formula	symmetry	case	theory	remark	result
In8Sn3	C2/m, No. 12	(100) slab, film thickness 5.1 Å	HSE12	-	calculated band gap 0.0 eV
Ta4Ir5Zn	P4/mmm, No. 123	(110) slab, film thickness 8.1 Å	PBEsol	-	surface energy 3.0 J/m²
CsPd2F5	C2/m, No. 12	-	N12	-	density of states within about 0.4 eV of the Fermi level 0.543 states/eV per atom
η-Ti4Ni2O	-	S_O, 1 out of 4	r²SCAN	doubtful: two programs disagree under PBEsol	net spin moment of the cell 11.06 μB
inverse spinel nickel ferrite	Imma, No. 74	Cr_Ni, 1 out of 4	r2SCAN+rVV10	-	calculated widest gap near the Fermi level 0.251 eV; calculated gap between filled and empty levels 0.000 eV
CoPtSi	F-43m	(110) surface, 7.7 Å film	PBEsol	-	magnetic moment 0.2 μB per atom
Ag2GeSiTe4	Fmm2	In substituting for Ge, 1 in 4	PBEsol	-	density of states within about 0.4 eV of the Fermi level 0.169 states/eV per atom
YCuW2O8	P2/c, No. 13	Mn_Cu, 1 out of 4	r²SCAN	-	net spin moment of the cell 4 μB; largest spin moment on one atom 4.257 μB
AgCu3	P4/nmm	(100) surface, 6.8 Å film	PET-OMAD-S (machine-learned potential)	-	surface energy 1.7 J/m²
K2Sb2STe2Se	P1, No. 1	-	r²SCAN	-	electron effective mass 0.38 electron masses
Mo12PtGe3	Pmmm, No. 47	Va_Mo⁰ (site 3 of 5), 32-atom cell, chemical potentials of the pure elements	HSE06	doubtful: it includes the strain energy of another functional's geometry	formation energy 3.1 eV
Ag4In2B2PSe7	P1, No. 1	middle pair	HSE06	-	calculated widest gap near the Fermi level 0.907 eV; calculated gap between filled and empty levels 0.231 eV
Pt2PdB	Cmcm, No. 63	-	r2SCAN+rVV10	-	calculated band gap 0.0 eV
BaIr2PdGa4	R-3m, No. 166	Va_Ga⁰ (10-fold site), 32-atom simulation cell	r²SCAN	-	mean outward shift of the defect site's first shell of neighbours -0.053 Å; largest shift of a host atom 0.147 Å
GaAl3PAs3	Amm2	Sn substituting for As (next to 4 Al), 1 in 18	MACE-MPA-0 (machine-learned potential)	-	substitution energy 1.8 eV
AuCu3-type YSn3	Pm-3m, No. 221	(111) slab, film thickness 8.0 Å	LDA	-	work function 4.3 eV